First-principles data

## ZrNbO$_{4}$ (P$\bar{4}$m2)
MACE-MPA-0 (machine-learned potential) results
average volume per atom: 11 Å3/atom

## Cr$_{3}$FeO$_{6}$ (R3), (0001)-plane biaxial strain: -3%
PBE results
length of lattice vector a: 4.815 angstrom
c-axis length: 14.30 angstrom
density: 5.340 g cm⁻³
nearest-neighbor distance averaged over all atoms: 1.931 angstrom
minimum distance from Fe to its nearest neighbors: 1.947 angstrom
maximum first-shell bond length around iron: 2.134 angstrom